DFT results

HSE06 on r2SCAN geometries run on In-Ga-Zn oxide (amorphous, 1:1:2 metal atomic ratio), In atom (neighbours O at 2.12, 2.13, 2.17, 2.27 and 2.34 Å; nearest metal Ga at 3.02 Å; 2.17 Å from the defect) with the most spin in its sphere at an O vacancy (charge +1; the missing O was bonded to 2 In and 2 Zn; nearest metals Zn at 1.8 Å, In at 2.2 Å, In at 2.5 Å, Zn at 2.6 Å and Ga at 3.3 Å) (remark: a learned potential made the glass; this form is never the stable one in HSE06) finished: s-orbital spin population in the atom's PAW sphere = 0.050 electrons, on-site p spin magnetisation within the PAW radius = 0.040 electrons, n_d↑ − n_d↓ in the atom's PAW sphere = 0.012 electrons
rev-vdW-DF2 run on NH adsorbed on the silicon-terminated (112) face of tetragonal MoSi2 already covered with 9.7 nitrogen atoms per square nanometer, 1.24 nm² cell (remark: the surface itself rearranges; the layer has a lower arrangement that the search missed; may include a further rebuilding of the surface) finished: d(N_ads–Si_surf), shortest = 1.75 Å, N–H bond length in the adsorbate = 1.01 Å
rev-vdW-DF2 run on ScCl(ads) on (Al,Sc)-terminated Al3Sc(111) with N preadsorbed at 12.1 nm⁻², 1.16 nm² cell (remark: the surface itself rearranges; the layer has a lower arrangement that the search missed; may include a further rebuilding of the surface) finished: shortest bond from adsorbate Sc to surface Sc = 2.75 Å, d(Sc_ads–Al_surf), shortest = 3.00 Å, d(Cl_ads–Al_surf), shortest = 2.45 Å, Sc–Cl bond length in the adsorbate = 2.53 Å
r2SCAN+rVV10//rev-vdW-DF2 run on surface reaction C2H5(ads) + O(ads) → CH3CH(ads) + OH(ads) on Rh(111) (remark: not checked against measurements; the slab's lower magnetic state isn't used) finished: ΔE of reaction with adsorbates at infinite separation = -0.18 eV
r2SCAN meta-GGA run on Cu [No. 225], substitutional-interstitial Ti-C pair (Ti on the Cu site), 108-site supercell finished: Ti–C interatomic distance (most energetically favourable geometry identified) = 1.93 Å
r2SCAN ΔSCF run on diamond cubic Si [No. 227], complex of a substitutional Sn impurity and a substitutional S impurity, charge 0, atom: S with 3 Si at 2.43 to 2.45 Å and 1 Sn at 2.63 Å, part of the defect (remark: such values missed their lab check, which had only other elements; one k-point can split like atoms by about 0.3 eV) finished: initial-state component of the S 2p XPS chemical shift, referenced to sulfur substituting for silicon in the 0 charge state = -0.14 eV
one-shot HSE06 on r2SCAN+rVV10 orbitals and geometries run on unsupported 6-cation-layer ZrO2 (100) slab cleaved from the cubic Fm-3m phase, bare, held to its symmetry (remark: not checked against measurements; keeps its phase only while its symmetry is held; the k-mesh can miss a band edge) finished: energy from the valence band maximum to the vacuum level (average of both surfaces) = 7.71 eV, EA (average of both surfaces) = 3.82 eV, theoretical VBM–CBM gap (counting any surface states) = 3.89 eV
r2SCAN meta-GGA run on SiO2 [P3121], α-quartz structure, in biaxial tension in (11-20), equal strains in the plane, free along its normal (remark: not checked against measurements; in r2SCAN an instability sets in before the peak; the crystal gives way abruptly) finished: theoretical biaxial strength at the first true-stress peak = 43.5 GPa, in-plane equibiaxial strain ΔL/L_0 at the stress peak = 26.5 %
LAK + Landauer transport run on O at the (11-24)[1-100] symmetric tilt grain boundary in hcp Ru, interstitial, 1.55 solute atoms per nm² (remark: the same calculation in r2SCAN missed its lab check on pure metals' clean boundaries; may not be converged) finished: additional specific resistance due to the solute = -0.078 fΩ m², specific resistance (resistance × area) = 0.671 fΩ m², average probability of electron reflection = 54.3 %, Landauer conductance per unit area = 0.8092 ×10¹⁵ S/m²
rev-vdW-DF2//r2SCAN+rVV10 run on disordered RuO2 layer on Ru(0001), with 3.8 OH per nm² (a model of ruthenium's native oxide), reaction Ru(tmm)(CO)3 → Ru(tmm)(CO)2* + CO* (and then CO leaves to the gas; Ru(tmm)(CO)3 = tricarbonyl(trimethylenemethane)ruthenium), 1.57 nm² cell (remark: not checked against measurements; its electronic state is in doubt; one patch of a glass that a learned potential made) finished: energy change from isolated reactants to adsorbed products, surface annealed = -0.29 eV, ΔE, separated reactants → separated products, annealed surface = 0.92 eV, desorption energy E_des of the gas-phase product = 1.21 eV
transition-state theory on PBE0-D3(BJ) run on gas-phase reaction Y(OMe)3 → YH(OMe)2 + HCHO (remark: not checked against measurements; the saddle lies below the separated products) finished: log10 of the first-order rate coefficient at the high-pressure limit, in s⁻¹, at 200 °C = -12.3, log10 of the first-order rate coefficient at the high-pressure limit, in s⁻¹, at 300 °C = -7.0, log10 of the first-order rate coefficient at the high-pressure limit, in s⁻¹, at 400 °C = -3.3
r2SCAN meta-GGA run on P42/nmc tetragonal HfO2, Sm on 12.5% of cation sites, compensating O vacancies on 3.12% of O sites, stress-free, one quasi-random Hf28Sm4O62 cell (remark: the same calculation in r2SCAN+rVV10 missed its lab check; the tetragonal cell is distorted, and is tetragonal only on average; nearer to cubic than to tetragonal) finished: ⟨ε^S⟩, static relative permittivity = 29.3, lowest principal static dielectric constant at constant strain = 25.6, intermediate principal static dielectric constant at constant strain = 30.7, maximum principal value of the clamped static dielectric tensor (constant strain) = 31.6
RPBE on r2SCAN geometries run on Na atom dissolved interstitially in amorphous Ru50Ta50, relaxed from the largest voids, mean over sites (remark: not checked against measurements; a learned potential made the glass) finished: solution energy referenced to bulk Na = 2.80 eV, solution energy at the transition state of the lowest-barrier hop (bulk Na reference) = 4.35 eV
LDA on PBEsol geometries run on NiSi2 [No. 225], nitrogen atoms inserted at random interstitial positions, 2.9 per 100 lattice sites finished: g(E_F), electronic density of states per atom at the Fermi level = 0.27 states/(eV atom)
RPBE ΔSCF on r2SCAN+rVV10 geometries run on bare C54-TiSi2(001), O atom (bonded to O, and to Ti of the surface) of intact adsorbed O2, coverage 0.64 per nm² (remark: not checked against measurements; the thin slab distorts; the surface is metastable, as it has a lower form; at best metastable, as a reacted form is lower) finished: oxygen 1s core-electron binding energy shift (ΔCEBE) from O bonded to 2 H in gaseous H2O, after addition of the work function of the surface without adsorbate = -5.10 eV
r2SCAN meta-GGA run on ferroelectric orthorhombic HfO2, complex of a H interstitial defect and F substituting for O, charge 0, at a 3-fold site of O, C1 symmetry, atom: the defect's F, with 1 H, 4 Hf and 5 O as neighbours finished: maximum eigenvalue of the atom's 3×3 on-site Hessian block (all other atoms frozen) = 15.2 eV/Å², on-site IFC (intermediate axis, other atoms fixed) = 7.19 eV/Å², on-site IFC (softest axis, other atoms fixed) = 5.71 eV/Å²
transition-state theory on HSE06-D3(BJ)//r2SCAN+rVV10 run on non-crystalline Si3N4 with 4.3 surface NH2 and 4.3 surface NH per square nanometer, tetrakis(dimethylamido)molybdenum adsorbed, 1.16 nm² cell (remark: not checked against measurements; one patch of a glass that a learned potential made; the reference surface relaxed to a lower form; the slab has a lower form) finished: Arrhenius parameter E_a of molecular desorption at 250 °C = 0.88 eV, common logarithm of k_des in s⁻¹ for the molecularly adsorbed species leaving intact at 150 °C = 8.0, common logarithm of k_des in s⁻¹ for the molecularly adsorbed species leaving intact at 250 °C = 10.1, common logarithm of k_des in s⁻¹ for the molecularly adsorbed species leaving intact at 350 °C = 11.4, common logarithm of k_des in s⁻¹ for the molecularly adsorbed species leaving intact at 450 °C = 12.4
r2SCAN ΔSCF on r2SCAN+rVV10 geometries run on uncovered (110) face of molybdenum, surface Mo atom (bonded to H and 10 Mo; level with the adsorbate-free surface's top heavy atom; one of 3 alike) beside adsorbed atomic H, coverage 0.89 per nm² finished: binding energy of the Mo 3d5/2 photoemission line (zero at the Fermi level, calibrated using one measured line) = 227.75 eV, Mo 3d5/2 binding energy shift relative to the substrate peak = -0.15 eV, initial-state contribution to the Mo 3d5/2 core-level shift relative to the substrate peak = -0.01 eV, final-state term of ΔE_B(Mo 3d5/2) relative to the substrate peak = -0.14 eV
LAK + defect scattering theory run on NiAl [No. 221], Ga substituting for Ni (remark: not checked against measurements) finished: residual resistivity per atomic percent in the dilute limit = 2.70 μΩ cm per at.%
r2SCAN on r2SCAN+rVV10 geometries run on pristine TiN(100), N atom (bonded to 3 C, and to Ti of the surface) of intact adsorbed NEt3, coverage 0.86 per nm² (remark: the hole is probably overscreened in this small cell) finished: Bader charge of N with the core hole (hole charge included) = -1.11 e, increase in the adsorbate's Bader electron population with the core hole (an overestimate of the charge transfer) = 0.38
LAK ΔSCF on r2SCAN geometries run on a-InGaZnO4, In atom (neighbours O at 2.10, 2.10, 2.12, 2.21, 2.29 and 2.40 Å; nearest metal Ga at 2.90 Å), defect-free, quenched sample 5 (remark: not checked against measurements; a learned potential made the glass) finished: core-electron binding energy shift ΔCEBE of In 3d from the In mean in the defect-free film = 0.01 eV
B2GP-PLYP-D3(BJ)//ωB97X-D3(BJ) run on gas-phase dipolar dissociation e⁻ + CaF → Ca⁺ + F⁻ + e⁻ (remark: not checked against measurements) finished: thermodynamic threshold energy at 0 K = 8.07 eV
r2SCAN+rVV10 run on Al(111) with 0.9 I per nm² on its terrace, etch step *AlI + *I → AlI2(g) (the Al is an adatom, and takes I from the terrace), 1.10 nm² cell (remark: not checked against measurements; the saddle may be that of another motion) finished: E_a = 0.01 eV, barrier for the reverse step, starting from the adsorbed products = 0.30 eV
harmonic transition-state theory on optB88-vdW//rev-vdW-DF2 run on the reaction BHCl* → BH* + Cl* on Ir(111) (remark: the same calculation in rev-vdW-DF2 missed its lab check on barriers) finished: lg(k_fwd/s⁻¹) at 200 °C = 12.3, lg(k_fwd/s⁻¹) at 300 °C = 12.5, lg(k_fwd/s⁻¹) at 400 °C = 12.6, log10 of the reverse rate coefficient in s⁻¹ per surface site at 300 °C, for unit coverages of the reacting species = 7.7
PBEsol + Boltzmann transport with a constant mean free path run on CaCu4In [No. 216], r2SCAN structure (remark: not checked against measurements) finished: [ρ(B) − ρ(0)]/ρ(0) (orbital, B ⊥ J, mean of three axes, Bλ = 100 T nm) = 1.1 %, [ρ(B) − ρ(0)]/ρ(0) (orbital, B ⊥ J, mean of three axes, Bλ = 1000 T nm) = 31 %, longitudinal Lorentz-force magnetoresistance Δρ/ρ_0 (three-axis mean, B × mean free path = 100 T nm) = 0.58 %, longitudinal Lorentz-force magnetoresistance Δρ/ρ_0 (three-axis mean, B × mean free path = 1000 T nm) = 13 %
ωB97M-V//ωB97X-D3(BJ) run on the gas-phase dissociation TaMeCl⁻ → TaMe + Cl⁻ (remark: not checked against measurements; a ground state's spin is unsure) finished: D(0 K) = 2.42 eV
r2SCAN+rVV10 run on wurtzite Al0.86Sc0.14N(0001) sandwiched between short-circuited Ru(0001) electrodes, 8 cation planes thick, ordered alloy with zigzag chains of the rarer cation, hcp Ru strained to fit the film, abrupt single-domain model, at the interface that the polarization points toward (remark: not checked against measurements) finished: height of the first electrode layer above the film's outermost cations = 2.43 Å, electrode rumpling (first atomic layer) = 0.28 Å, areal Bader charge density of the nearer half of the electrode = -4.99 e/nm², mean N Bader charge (outermost N sites of the film) = -2.30 e, Δz_max of the film's N beyond its outermost cations = -0.31 Å
ωB97M-V//ωB97X-D3(BJ) run on gas-phase reaction CH3CH2SH + SiH(NH2)3 → H2 + Si(NH2)3(SCH2CH3), second reactant: a molecular model of a hydride on nitride; surface modeled: silicon nitride finished: κ_Eckart (highest TS, 100 °C) = 2, κ_Eckart (highest TS, 200 °C) = 1.5, κ_Eckart (highest TS, 300 °C) = 1.3, κ_Eckart (highest TS, 400 °C) = 1.2
PBEsol ΔSCF on r2SCAN geometries run on TiN(001)–monoclinic HfO2(010)–TiN(001) sandwich structure, Hf atom (bonded to 6 O at 1.98 to 2.40 Å and 1 N at 2.51 Å; 3.7 Å from the defect's centre; 2.7 Å into the monoclinic HfO2(010) from the electrode's outer plane) at Ti on Hf's site (3.3 Å into the monoclinic HfO2(010) from the electrode's outer plane) in a stack (remark: atoms' shifts narrowly missed their lab check; one small model of the interface; the stack has a lower, rebuilt form; includes a wider rearrangement of the stack; a final state screened by an electron from the metal, up to 1 eV under the poorly screened one; the oxide's binding energies are probably too high) finished: Hf 4f BE shift vs. HfF4(g) (solid from E_F, gas from E_vac) = -8.04 eV
PBE0-D3(BJ)//ωB97X-D3(BJ) run on gas-phase ligand exchange between RhH(CO)4 and SiH2Cl2 to form RhCl(CO)4 and SiH3Cl (remark: not checked against measurements; part of the path wasn't followed, so the barrier may be higher) finished: enthalpic barrier at 298 K from infinitely separated reactants along the singlet reaction path = 142.5 kJ/mol
B2GP-PLYP-D3(BJ)//ωB97X-D3(BJ) run on the gas-phase dissociative ionization e⁻ + Hacac → CH3C(OH)CHCO⁺ + CH3 + 2 e⁻, parent molecule: acetylacetone (enol) (remark: this method's mean absolute error is over its lab check's limit) finished: thermodynamic threshold energy at 0 K = 9.90 eV
r2SCAN+rVV10//rev-vdW-DF2 run on HCN* dissociation to CN* + H* on the IrAl(110) surface exposing both Al and Ir (remark: the same calculation in rev-vdW-DF2 missed its lab check) finished: transition-state energy relative to the adsorbed reactant = 1.03 eV, E_a,app (from the gas-phase reactant) = -0.51 eV